We ran r²SCAN+rVV10 on tetragonal ZrO₂:Al,W (P42/nmc, 12.5% Al and 6.25% W relative to all cations) (fully relaxed, single Zr₂₆Al₄W₂O₆₄ SQS) (remark: this method missed its lab check; the tetragonal cell is distorted, and is tetragonal only on average) and found that its E − E_mono is -11.0 meV per formula unit.
We ran r²SCAN on antipolar Pbca-HfO₂ with 9.38% of the host cations replaced by lanthanum and 9.38% by phosphorus (fully relaxed, single Hf₂₆La₃P₃O₆₄ SQS) (remark: not checked against measurements) and found that its E − E_mono is 91.7 meV per formula unit.